trigonal Ba$_{3}$CaRu$_{2}$O$_{9}$ (space group P-3m1, No. 164), neutral V$_{Ba}$ (site 1 of 2), periodic cell with 30 atoms by DFT-PBEsol => average nearest-neighbor outward relaxation at the defect site 0.035 Å, maximum atomic displacement in the host lattice 0.151 Å